Computed values

Tl$_2$PdF$_6$ (space group Fm-3m, #225), Sn dopant on a Tl site, 1 in 8 by MACE-MPA-0 (machine-learned potential) => substitutional energy -0.9 eV
yttrium pyrogermanate (space group C2/m, #12) by r²SCAN => mean nearest-neighbour (NN) distance of yttrium for a coordination number of 6 2.274 Å
ordered Zn$_{0.625}$Cd$_{0.375}$Te (space group P1, #1) by GGA-PBEsol => mean nearest-neighbour (NN) distance of cadmium for a coordination number of 4 2.802 Å
Sr3SiCl2 (space group Immm), (100) surface, 12.2 Å film by HISS (remark: doubtful: it includes the strain energy of another functional's geometry) => surface energy 0.4 J m-2
Ag2CuSnTe4 (space group I-42m), (100) surface, 6.1 Å film by GGA-PBEsol => work function 5.0 eV
Ta3S5 (space group P1), As substituting for S (site 7 of 10), 1 in 20 by PET-MAD-S 1.6 (machine-learned potential) => substitutional energy 2.0 eV
Cu$_2$PdHf$_2$(100) surface (space group P4/mbm, #127), 13.6 Å film by HSE => work function 3.7 eV
germanium disulfide (space group I-42d, #122) by HSE => calculated largest eigenvalue gap in the neighborhood of the Fermi level 3.724 eV, calculated occupied-unoccupied gap 3.724 eV [measured: GeS2 (phase not stated): band gap 3.4 eV]
PdCsTe(010) surface (space group C2/m, #12), 6.9 Å film by LDA (remark: doubtful: it includes the strain energy of another functional's geometry) => surface energy 0.7 J m-2
TaMoSe4, sheet by r²SCAN+SOC => E$_{vac}$ − E$_{CBM}$ 5.3 eV
V$_3$N$_5$ (space group Cmcm, #63) by GGA-PBEsol => atomic volume 10 Å3/atom
Ti$_5$Si(100) surface (space group Cmmm, #65), 9.8 Å film by HISS => calculated VBM–CBM gap 0.0 eV
ordered In$_{0.5}$Ga$_{0.5}$S(100) surface (space group P2$_1$/m, #11), 12.7 Å film by HISS => calculated minimum direct band gap 2.290 eV
ordered SnHf$_{0.5}$Zr$_{0.5}$S$_3$ (space group Pmc2$_1$, #26) by r²SCAN => atomic volume 25 Å3/atom
Cr$_2$ZnBaO$_8$ (space group R-3, #148), neutral antisite Zn on the Cr sublattice, 36-atom cell, from the pure elements by r²SCAN => formation energy 9.4 eV
CuSr$_2$S$_3$ (space group Immm, #71) by r²SCAN => heat of formation -1.7 eV per atom